{"formula": "(1 0 0) NiPd₂Cu surface", "sg": "P4/mmm, No. 123", "xc": "DFT-PBEsol", "surface energy γ [J/m²]": 2.01}
{"formula": "R8 Ge", "sg": "R-3", "xc": "DFT-r2SCAN", "magnetization M [μ_B/atom]": 0.00}
{"formula": "Fe₂CoSn", "sg": "Cmcm, No. 63", "xc": "DFT-r2SCAN", "shear elastic modulus [GPa]": 57, "elastic modulus [GPa]": 148}
{"formula": "Nb2VO4", "sg": "P1", "xc": "r²SCAN+U", "remark": "the magnetic order is undecided", "maximum local moment m_max [Bohr magnetons]": 2.10, "magnetization [T]": 0.04, "min(E_non-FM) − E_FM [meV per magnetic atom]": -41}
{"formula": "Li2BeO2", "sg": "Ibam", "xc": "G₀W₀@r²SCAN, before the exciton", "computed G₀W₀ quasiparticle gap (excitonic effects neglected) [eV]": 9.14}
{"formula": "Au₃IrOF₄", "sg": "P-1, No. 2", "xc": "DFT-r2SCAN", "remark": "the magnetic order is undecided", "magnetization M [μ_B/atom]": 0.05}
{"formula": "FeGa₂Al₆", "sg": "P-62m, No. 189", "xc": "DFT-r2SCAN", "bulk modulus [GPa]": 90}
{"formula": "Ba₃SnTe", "sg": "Pnma, No. 62", "xc": "DFT-r2SCAN", "bulk modulus [GPa]": 24}
{"formula": "(1 0 0) SrHgSn surface", "sg": "F-43m, No. 216", "xc": "r²SCAN+rVV10", "surface energy γ [J/m²]": 0.76}
{"formula": "KSb", "sg": "P21/c", "case": "(100) surface", "xc": "r²SCAN+rVV10", "ionization potential [eV]": 2.87}
{"formula": "(1 0 2) NbV₂Si surface", "sg": "P4₂/mmc, No. 131", "xc": "DFT-r2SCAN", "surface energy γ [J/m²]": 2.18}
{"formula": "(1 0 0) B₂S surface", "sg": "I4₁/amd, No. 141", "xc": "DFT-r2SCAN", "surface energy γ [J/m²]": 1.78}
{"formula": "CuAu-type NaBi", "xc": "r²SCAN+rVV10", "mass density [g cm⁻³]": 6.95, "energy above the convex hull of competing phases [meV per atom]": -50, "crystal binding energy relative to isolated atoms [eV/atom]": 2.23, "N(E_F) [per eV per atom]": 0.32, "experimental value": "density = 6.65 g/cm³ (X-ray)"}
{"formula": "PtAgC", "sg": "C2/m", "xc": "DFT-r2SCAN", "computed band gap E_g [eV]": 0.00}
{"formula": "OsSb₂O₇", "sg": "Cc, No. 9", "xc": "r²SCAN+rVV10", "maximum local moment m_max [Bohr magnetons]": 0.53, "magnetization [T]": 0.00, "magnitude of the spin polarization at the Fermi level [%]": 0.00, "min(E_non-FM) − E_FM [meV per magnetic atom]": -32}
{"formula": "orthorhombic Y₂TiO₅", "sg": "Pnma, No. 62", "xc": "DFT-r2SCAN", "atomic volume [Å^3/atom]": 12.9}
{"formula": "BaNi₂TiO₆", "sg": "C2/m, No. 12", "xc": "r²SCAN+U", "mass density [g cm⁻³]": 5.89, "energy above the convex hull of competing phases [meV per atom]": 40, "N(E_F) [per eV per atom]": 0.12}
{"formula": "Zr₃TaWN₃", "sg": "P4/nmm, No. 129", "xc": "DFT-r2SCAN", "mass density [g cm⁻³]": 10.55, "energy above the convex hull of competing phases [meV per atom]": 49, "crystal binding energy relative to isolated atoms [eV/atom]": 7.36, "N(E_F) [per eV per atom]": 0.37}
{"formula": "Li₃Ni₁₀Mn₂O₁₆", "sg": "P222₁, No. 17", "xc": "r²SCAN+U", "maximum local moment m_max [Bohr magnetons]": 2.71, "magnetization [T]": 0.00, "min(E_non-FM) − E_FM [meV per magnetic atom]": -61}
{"formula": "ZrAu₂AsP", "sg": "P3m1, No. 156", "xc": "r²SCAN+rVV10", "atomic volume [Å^3/atom]": 19.1}
{"formula": "Ba₂NiSeO₆", "sg": "P6₃mc, No. 186", "xc": "r²SCAN+U", "mass density [g cm⁻³]": 6.38, "energy above the convex hull of competing phases [meV per atom]": 40}
{"formula": "Fe2(S2)(SO4)2·22H2O", "sg": "P-1", "xc": "HSE06+D3", "computed band gap E_g [eV]": 1.81}
{"formula": "Nb2VO7", "sg": "P21/c", "xc": "r²SCAN+U+rVV10", "maximum local moment m_max [Bohr magnetons]": 0.76, "magnetization [T]": 0.00, "min(E_non-FM) − E_FM [meV per magnetic atom]": -6}
{"formula": "YbBeCl₄", "sg": "Pnna, No. 52", "xc": "DFT-r2SCAN", "high-frequency dielectric constant ε_∞ (r2SCAN)": 3.20}
{"formula": "Hf₃NbC₄", "sg": "R-3m, No. 166", "xc": "DFT-r2SCAN", "atomic volume [Å^3/atom]": 12.2}
{"formula": "LiBeGe14Bi", "sg": "F-43m", "xc": "DFT-r2SCAN", "bulk modulus [GPa]": 64}
{"formula": "ScGa2CrSe6", "sg": "P21/m", "xc": "r²SCAN+rVV10", "mass density [g cm⁻³]": 4.80, "energy above the convex hull of competing phases [meV per atom]": 5, "crystal binding energy relative to isolated atoms [eV/atom]": 4.08}
{"formula": "ScBe₄C₂N", "sg": "R-3m, No. 166", "xc": "DFT-r2SCAN", "shear elastic modulus [GPa]": 163, "elastic modulus [GPa]": 380}
{"formula": "La₃FeTl", "sg": "P6₃/mmc, No. 194", "xc": "DFT-r2SCAN", "magnetization M [μ_B/atom]": 0.07}
{"formula": "Bi₂GaSnTe₆", "sg": "Cm, No. 8", "xc": "r²SCAN+rVV10", "mass density [g cm⁻³]": 6.71, "energy above the convex hull of competing phases [meV per atom]": 81, "crystal binding energy relative to isolated atoms [eV/atom]": 2.88, "N(E_F) [per eV per atom]": 0.36}
{"formula": "Zr3O", "sg": "R-3", "xc": "DFT-r2SCAN", "bulk modulus [GPa]": 140}
{"formula": "LaMnSi₂", "sg": "Cmcm, No. 63", "xc": "DFT-r2SCAN", "E_f [eV/atom]": -0.66}